Simulation summary

r2SCAN+rVV10 run on Fm-3m Fe3Si(110) on Fddd Sc2Se3(001) finished: shortest distance across = 2.45 Å, interface dipole = 0.491 eV
r2SCAN+rVV10 run on Fm-3m Ag(100) on P21/c Ag2SiS3(001) finished: shortest distance across = 2.76 Å, interface dipole = -0.279 eV
r2SCAN+rVV10 run on Pm-3m PrMg(100) on Pmn21 Cu2MgSiS4(010) finished: shortest distance across = 2.75 Å, interface dipole = -1.28 eV
r2SCAN+rVV10 run on Pm-3m ScRh3(110) on P-4m2 AlInP2(100) [zincblende (110)] finished: shortest distance across = 2.17 Å, interface dipole = -0.718 eV
r2SCAN+rVV10 run on Fm-3m TiN(100) on Fm-3m Rb2PtCl6(100) finished: shortest distance across = 2.53 Å, interface dipole = -1.04 eV
r2SCAN+rVV10 run on Im-3m Li(100) on Cmmm CdUO4(010) finished: shortest distance across = 1.91 Å, interface dipole = -1.85 eV
r2SCAN+rVV10 run on Fm-3m NdS(100) on P63/mmc WSe2(0001) finished: shortest distance across = 3.38 Å, interface dipole = -1.67 eV
r2SCAN+rVV10 run on Im-3m Fe(110) on Pnma Cr3C2(001), fit 2 finished: shortest distance across = 2.20 Å